Computed values

ωB97M-V//r²SCAN+rVV10 run on amorphous SiO2 with 4.1 OH per 100 Å² of surface, HfI4 adsorbed, slab cell with a surface area of 1.45 nm² (remark: not checked against measurements; one patch of a glass that a learned potential made; the reference surface relaxed to a lower form; the slab has a lower form) finished: molecular adsorption energy (negative if bound) = -1.52 eV
r²SCAN+rVV10 on rescaled r²SCAN geometries run on Ir (space group Fm-3m), bound vacancy–boron pair, B coordinated by 5 Ir (remark: not checked against measurements) finished: interstitial B–vacancy binding energy without zero-point correction (positive = attractive) = 1.19 eV, B–vacancy binding energy (relative to interstitial B, positive for attraction, with r2SCAN ZPE correction) = 1.22 eV
RPBE//rev-vdW-DF2 run on decomposition of adsorbed Si3H8 to adsorbed SiH3SiH2SiH2 and adsorbed H on silicon-terminated CoSi2(111) with 16.1 preadsorbed silicon atoms per square nanometer, lateral cell area: 1.12 nm² (remark: the reactant is unbound in this method, so this means little) finished: forward barrier E_a,fwd, referenced to the adsorbed reactant = 0.72 eV
r²SCAN ΔSCF on r²SCAN+rVV10 geometries run on gaseous boron trichloride (BCl3), Cl atom (bonded to B; one of 3 alike), one molecule in free space finished: Cl 2p3/2 BE (vs. E_vac, one-point calibration to experiment) = 206.88 eV, Cl 2p3/2 core-electron binding energy shift (ΔCEBE) relative to Cl bound to H in an isolated HCl molecule = -0.51 eV, initial-state contribution to the chlorine 2p3/2 chemical shift from chlorine bonded to hydrogen in HCl vapour = 0.41 eV, Cl 2p3/2 core-level shift minus its initial-state part, relative to Cl bonded to H in gas-phase HCl = -0.92 eV
B2GP-PLYP-D3(BJ)//ωB97X-D3(BJ) run on the gas-phase dissociation AlCl(NEtMe) → AlCl + NEtMe (remark: not checked against measurements) finished: dissociation energy at 0 K = 1.92 eV
RPBE run on silicon dangling bond with three silicon back bonds near the interface of HfO2 on SiO2/Si(001), 0.6 Å into the Si from interface 4, the lower (001) face of Si against SiO2, total charge 0, reaction: Si• + NH3 → Si-NH2 + H (remark: one path at one site in one model; the released atom ends up bonded, not free; the bonds that change differ from those named; not checked against measurements) finished: ΔE‡ (forward) = 1.37 eV
r²SCAN + one-dimensional multiphonon theory with HSE06 coupling run on Si, complex formed by C in an interstitial position and a substitutional Ga dopant, total magnetic moment 1 μB for q = 0 and 0 μB for q = -1, metastable configuration at q = 0 (remark: other routes probably dominate; such values missed their lab check badly, and real capture can be far faster) finished: direct multiphonon electron capture cross-section at 300 K, charge state 0 = 1.3e-16 cm²
ωB97M-V//r²SCAN+rVV10 run on amorphous HfO2 with 6.7 F per nm², reaction Hf* + CO(g) → Hf(CO)* at a top Hf atom (originally bonded to 5 F and 1 O), 1.19 nm² cell (remark: not checked against measurements; a state may be metastable; one patch of a glass that a learned potential made; the surface is metastable, as it has a lower form) finished: reaction energy ΔE for taking up the ligand = -0.34 eV
rev-vdW-DF2 run on adsorbed CH2CHOH on Pt(111) finished: adsorption-induced change in zero-point energy = 0.04 eV, net Bader charge of the adsorbate = 0.13 e, Δφ on adsorption at 1.29 nm² per adsorbate = -0.50 eV, highest harmonic vibrational frequency of the adsorbate = 3587 cm^-1
PBE0-D3(BJ) on r²SCAN+rVV10 geometries run on non-crystalline SiCN hydrogenated to 39 at.% H (cell formula Si36N22C28H54), reaction Si-H + HCl → Si-Cl + H2 of one molecule with one Si-H bond, cleavage of one typical 1.49 Å bond between the attacked Si (bonded to 2 H, 2 C) and H (bonded to 1 Si) (remark: not checked against measurements; the glass is a bond-switching model) finished: relative energy ΔE of the reactant complex (free gas + empty glass = 0) = -0.62 eV
RPBE run on a single Ru adatom on bare TiC(100) (remark: the same calculation in r2SCAN+rVV10 missed its lab check on barriers) finished: hopping diffusion barrier E_hop along the lowest-barrier direction = 0.465 eV
ωB97X-D3(BJ) run on gaseous NiCl, name: nickel monochloride finished: Ni partial atomic charge (Hirshfeld) = 0.33 e, Cl partial atomic charge (Hirshfeld) = -0.33 e, unpaired spin population on nickel from Hirshfeld analysis = 0.96, unpaired spin population on chlorine from Hirshfeld analysis = 0.04
transition-state theory on r²SCAN+rVV10 run on clean tungsten (110) surface, reaction Si2Cl6 → Si(SiCl3)Cl2* + Cl* at a full inhibitor layer of (dimethylamino)trimethylsilane (bound by SiMe3(NMe2) → SiC5H14N* + ½ H2; 2.0 per nm²), less one molecule per cell,, 1.48 nm² slab cell, gas phase at 10 Pa (remark: not checked against measurements; an unconfirmed saddle; other bonds change too; with estimated vibrations) finished: log10 of the net rate per site in s⁻¹ at 250 °C, ignoring competing reactions = 4.1, log10 of the net rate per site in s⁻¹ at 400 °C, ignoring competing reactions = 4.1, log10 of the net rate per site in s⁻¹ at 550 °C, ignoring competing reactions = 4.0
r²SCAN-D4/SMD//B3LYP-D4 with 12 explicit outer waters run on aqueous half-reaction [Ru(C2H4NO2)(H2O)4]²⁺ + e⁻ ⇌ [Ru(C2H4NO2)(H2O)4]⁺, ligand, in any protonation state: glycinate (remark: the method's mean absolute error on like measurements is 0.30 V) finished: E°_red (vs. SHE) = -0.28 V
LAK run on Ru4Al3B2 (space group P4/mmm), r2SCAN structure finished: ⟨v_F⟩ = 5.10 ×10⁵ m/s
r²SCAN+rVV10 with HSE06 band edges + a hydrogenic model with r²SCAN's band mass run on InSb, Na in an interstitial position (remark: an unsure finite-size correction; a lower state may be missing; spin-orbit coupling matters here, and is left out; this method missed its lab check) finished: transition level ε(0/+1) measured from the VBM = 0.36 eV, transition level ε(0/+1) measured down from the CBM = 0.00 eV
r²SCAN run on TiN (space group Fm-3m), compression ∥ [111], all other σ_ij = 0 finished: Ti-N bond length (most elongated or least shortened bond) under a compressive strain of 0% = 2.116 Å, Ti-N bond length (most elongated or least shortened bond) under a compressive strain of 0.8% = 2.113 Å, Ti-N bond length (most elongated or least shortened bond) under a compressive strain of 2% = 2.109 Å, Ti-N bond length (most elongated or least shortened bond) under a compressive strain of 4% = 2.103 Å, Ti-N bond length (most elongated or least shortened bond) under a compressive strain of 6% = 2.098 Å, Ti-N bond length (most elongated or least shortened bond) under a compressive strain of 8% = 2.094 Å
optB88-vdW//rev-vdW-DF2 run on fluorine-assisted abstraction CH3OH* + F* → CH3O* + HF* on Mo(110) precovered with 10.7 F per nm², lateral cell area: 1.12 nm² (remark: not checked against measurements; the layer rearranges into a lower form than its reference; the layer rearranges into a higher form than its reference, and a lower one may exist; an adsorbed state may be short-lived; the layer has a lower arrangement that the search missed) finished: energy change of the surface reaction, each species adsorbed on its own = -0.05 eV
rev-vdW-DF2 run on breakdown of CCHCHCHCC already adsorbed on rhodium (211) into CCHCHCHC* and adsorbed C (remark: not checked against measurements) finished: energy change of the surface reaction, each species adsorbed on its own = -0.65 eV
r²SCAN-D4//ωB97X-D3(BJ) run on the gas-phase dissociative ionization e⁻ + ZnMe(CH2tBu) → ZnMe + CH2tBu⁺ (rearranged) + 2 e⁻ (remark: not checked against measurements) finished: thermochemical threshold at 0 K = 9.27 eV
transition-state theory on optB88-vdW//r²SCAN+rVV10 run on a-Si3N4 surface bearing 4.3 NH2 groups and 4.3 NH groups per nm², reaction N-H* + MoCl5 → N-MoCl4* + HCl at a full inhibitor layer of benzenethiol (bound by PhSH + NH2* → C6H5S* + NH3; 3.4 per nm²), 1.16 nm² slab cell, gas phase at 10 Pa (remark: not checked against measurements; its edge-sharing tetrahedra may be unusually reactive; one patch of a glass that a learned potential made; the slab has a lower form; with estimated vibrations) finished: log10 of the rate constant from the adsorbed state in s⁻¹ at 400 °C = -8.3
r²SCAN+rVV10 run on one sodium atom on a suspended hexagonal BN single layer with a four-atom nanopore centred on a missing N site, its three neighbours also missing, at the site of strongest binding finished: distance from the sheet's mid-plane = 0.19 Å, Bader partial charge of sodium = 0.90 e, μ_Na (Hirshfeld) = 0.01 μB, total spin moment M_tot = 3 μB, shortest Na-N distance = 2.46 Å, shortest Na-B distance = 2.81 Å
HSE run on 4H-SiC, complex formed by H in an interstitial position and a P substitutional on Si, most stable configuration of each charge state (remark: the pair may not be bound; its two charges lie on unlike sites or axes; it may have changed its form; not checked against measurements) finished: CTL (+2/0) referenced to the valence band edge, +2% in-plane biaxial strain on (001) = 1.264 eV
r²SCAN run on InGaZnO4 in a low-density amorphous state at 5.24 g/cm³, In atom (neighbours O at 2.08, 2.12, 2.16, 2.16 and 2.22 Å; nearest metal Ga at 2.89 Å; 4.59 Å from the defect) at an O vacancy (charge +1; the missing O was bonded to 1 In and 2 Zn; nearest metals Zn at 2.0 Å, In at 2.2 Å, Zn at 2.9 Å, Ga at 3.1 Å and Ga at 3.3 Å) (remark: not checked against measurements; a learned potential made the glass; it may ionize in a larger cell; this method's Ga and In couplings were 30 to 70% too small in two measured radicals; the isotropic part lacks core polarization; this form is never the stable one in HSE06) finished: ¹¹⁵In Fermi contact hyperfine coupling = 550 MHz, principal hyperfine parameter A_ii of ¹¹⁵In (smallest in magnitude) = 547 MHz, ¹¹⁵In hyperfine coupling tensor principal component (intermediate in magnitude) = 547 MHz, A_max(¹¹⁵In) (hyperfine principal value of largest magnitude) = 558 MHz
DD-PBE0 on HSE06 geometries run on bixbyite In2O3 (space group Ia-3), Mg substitutional on In, charge +1, spin 1, on the In site with 6 O at a mean 2.19 Å, about C1 symmetry, nucleus: In with 6 O at 2.13 to 2.20 Å, 2.2 Å from the atom with the most spin (remark: a lower, rearranged state exists) finished: quadrupolar coupling constant C_Q of ¹¹⁵In = -96.7 MHz, spin-up minus spin-down electron count in the atom's Voronoi cell = -0.009 electrons
r²SCAN (VASP) run on Al (space group Fm-3m), Al-site Zr at the (111) ISF, bulk site taken as the zero of energy (remark: not checked against measurements; the reference site may not be converged) finished: segregation energy in a hexagonally stacked layer 1.2 Å from the fault centre = -0.232 eV, site energy at 3.5 Å from the fault center (cubic stacking) = -0.143 eV, site energy at 5.8 Å from the fault center (cubic stacking) = 0.026 eV, site energy at 10.4 Å from the fault center (cubic stacking) = -0.043 eV
ωB97X-D3(BJ) run on transition state of the gas-phase abstraction Co(tmeda)Cl2 + SiH3 → Co(tmeda)Cl + SiH3Cl, triplet path; tmeda: tetramethylethylenediamine finished: imag. freq. (abs. value) = 170 cm^-1, Co–Si bond length (additional bond between the reactants) = 2.44 Å, Co–Si Mayer BO (additional inter-reactant bond) = 0.53, overall charge on the first reactant's atoms by Hirshfeld (stockholder) partitioning = -0.01 e, sum of atomic spin populations over the first reactant = 2.09
a collision-limit estimate on PBE0-D3(BJ) run on the gas-phase reaction WF5 → WF4 + F (remark: not checked against measurements) finished: log10 of the upper limit to the high-pressure-limit rate constant (s⁻¹) at 200 °C = -33.9, log10 of the upper limit to the high-pressure-limit rate constant (s⁻¹) at 300 °C = -25.2, log10 of the upper limit to the high-pressure-limit rate constant (s⁻¹) at 400 °C = -19.0
GGA-PBEsol run on GaN (wurtzite), Mg content 25% and Ge content 25% of cation sites, fully relaxed, single Ga24Mg12Ge12N48 SQS, single domain (remark: the same calculation in r2SCAN+rVV10 missed its lab check) finished: d33 piezoelectric coefficient = 4.1 pm/V, d31 piezoelectric coefficient = -2.0 pm/V, d15 piezoelectric coefficient = -3.6 pm/V, piezoelectric strain coefficient d33,f of a laterally clamped film, along c = 2.99 pm/V
r²SCAN run on polar orthorhombic (space group No. 29) Hf0.5Zr0.5O2 co-substituted with La (6.25% of cation sites) and Al (6.25% of cation sites) plus compensating O-site vacancies (3.12% of O sites), fully relaxed, one Hf14Zr14La2Al2O62 special quasirandom structure (SQS), single-domain, x_1 along the long axis and x_3 along P, with P referenced to fluorite (remark: not checked against measurements; the polar phase is strongly distorted) finished: elastic constant C11 = 276 GPa, elastic constant C22 = 358 GPa, elastic constant C33 = 360 GPa, elastic constant C23 = 124 GPa, elastic constant C13 = 92 GPa, elastic constant C12 = 112 GPa
r²SCAN on r²SCAN+rVV10 geometries run on adsorbate-free Cu(111), C atom (in C5H5Ru; bonded to H, 2 C and Ru; one of 5 alike) of the adsorbed product of the step RuCp2 → Ru(C5H5)* + C5H5*, coverage = 1.14/nm2 (remark: the product may have lower forms) finished: Bader charge on C in the ground state = -0.11 e, q_Bader(C) with the core hole (hole charge included) = -1.22 e, Bader electrons gained by the adsorbate upon core-hole creation (overestimates the charge transfer) = 0.91, CLS_max − CLS_min for C 1s over like atoms (initial state) = 0.05 eV
HSE06 on r²SCAN geometries run on amorphous indium gallium oxide with an atomic In:Ga ratio of 1:1, O atom (bonded to 1 In and 2 Ga; 2.39 Å from the defect) at interstitial H (charge -1; as H on metal; nearest metals In at 1.8 Å, Ga at 2.1 Å, In at 2.3 Å, Ga at 3.3 Å and In at 3.4 Å) (remark: such values missed their lab check; a learned potential made the glass; usually not the lowest form at this charge) finished: ¹⁷O quadrupolar coupling constant C_Q = 5.65 MHz